## Ga₂TeS, Ga-site Zn (ZnGa) (next to 1 Ga, 1 S and 2 Te) in a sheet, 1 of 16 replaced
HSE12s results
remark: doubtful
EA: 5.30 eV